Computed values

3C-SiC, vanadium substitutional on silicon, 3C polytype, charge 0, spin 1/2, about D2d symmetry, nucleus: V with 4 C at 1.96 Å, part of the defect and with the most spin by HSE06 (remark: not checked against measurements) → ⁵¹V quadrupolar coupling constant -7.43 MHz, asymmetry of the EFG tensor 0.00